Calculated properties

crystal  space group  case  expt.  functional  remark  magnetization M [Bohr magnetons per atom]
Ca3EuNi4Ge3  Cmcm, orthorhombic  -  -  PBE+U  -  0.6
Fe5SnAl4  P4/mmm, tetragonal  -  -  DFT-PBEsol  -  0.3
MnFeCo4Ga2  R3m, rhombohedral  -  -  DFT-r2SCAN  -  1.2
Hf4Fe4Cu2Rh2AlIn3  Fmm2, orthorhombic  -  -  DFT-HSE06  not the ground state  0.7
Cr3Hf2Ta3C8  P2/m, monoclinic  -  -  BEEF-vdW  -  0.3
V2MoTe6  P-6m2, hexagonal  -  -  DFT (LDA)  -  0.2
UPtIn  P-62m, hexagonal  +4.5% biaxial strain in the (10-10) plane  unstrained UPtIn (Fe2P type, P-62m): saturation moment per atom 0.0833 μB (polycrystal, 4.2 K, spontaneous moment)  MS0  -  0.8
TiAlO3  R-3, rhombohedral  +0.5% biaxial strain in the (0001) plane  -  DFT-r2SCAN  -  0.2
HfMo2CrN4  P3m1, trigonal  -  -  MGGAC  -  0.3
Cu2NiO2  C2/c, monoclinic  spins parallel  -  DFT-r2SCAN  -  0.4
MnCdNi2  I4/mmm, tetragonal  -  -  DFT-PBEsol  -  0.0
MnRh3Ga2  P-3m1  spins up-down-up-down  -  rev-vdW-DF2  -  0.0